Simulation summary

According to DFT-HSE06, KFr2Br3 in P-3m1, No. 164 has a computed least direct gap of 5.10 eV, a computed band gap with spin-orbit coupling of 4.89 eV and a computed least direct gap with spin-orbit coupling of 4.89 eV.
According to DFT-r2SCAN, ZnMgO2 in P3m1, No. 156 has a field gradient Vzz (Mg) of 0.71 ×10²¹ V/m², a field gradient's asymmetry (Mg) of 0.00, a quadrupole coupling size (Mg) of 3.41 MHz, a highest NQR line (Mg) of 1.02 MHz, a field gradient Vzz (Zn) of 0.182 ×10²¹ V/m² and a field gradient's asymmetry (Zn) of 0.00.
At the DFT-r2SCAN level, In4ZnHf5 in P4/mmm, No. 123 shows a field gradient Vzz (Zn) of -4.02 ×10²¹ V/m², a field gradient's asymmetry (Zn) of 0.00, a quadrupole coupling size (Zn) of 11.8 MHz and a highest NQR line (Zn) of 3.55 MHz.
According to r2SCAN+rVV10, Hf2MnRb2Se6 in C2/m, No. 12 has a distance to the next valence band of its spin of 0.06 eV.
According to DFT-r2SCAN, Ga3Ru2La2 in P-1, No. 2 has an elastic constant (C24) of 7.3 GPa, an elastic constant (C25) of -8.0 GPa, an elastic constant (C26) of 0.1 GPa, an elastic constant (C34) of 18.0 GPa, an elastic constant (C35) of -5.0 GPa and an elastic constant (C36) of -4.3 GPa.
According to DFT-r2SCAN, Ni12FeSb3 in P4/mmm, No. 123 has a sizes of spin moments (with spin-orbit coupling, Fe) of 3.25 μB and a net spin moment (with spin-orbit coupling) of 6.41 μB per formula unit.
At the DFT-r2SCAN level, FeSc3Y in Pm-3m, No. 221 shows a reflectance (450 nm) of 60 %, a reflectance (550 nm) of 50 %, a reflectance (633 nm) of 49 % and a reflectance (650 nm) of 50 %.
At the DFT-HSE06 level, UCsSe2F in P21/m, No. 11 shows a computed band gap of 2.50 eV.
At the DFT-r2SCAN level, GaPt2La in Pnma, No. 62 shows a permittivity at 633 nm (ε1) of 5.4 and a permittivity at 633 nm (ε2) of 27.
According to DFT-r2SCAN, AlInSr2 in P4/mmm, No. 123 has an absorption of a small sphere in water (400 to 700 nm) of 26 μm²/μm³ and an absorption of a small sphere in water (700 to 1350 nm) of 7.3 μm²/μm³.
According to DFT-r2SCAN, AuHf4Sb in C2/m, No. 12 has a mean interband ε2 from 800 to 2500 nm of 27.
According to r2SCAN+rVV10 shifted to the HSE06 gap, C8H8FNO2 in P21/c, No. 14 has a refractive index at 589 nm (at 10° from c) of 1.68, a refractive index at 589 nm (along b) of 1.70 and a refractive index at 589 nm (nearly perpendicular to the bc plane) of 1.83.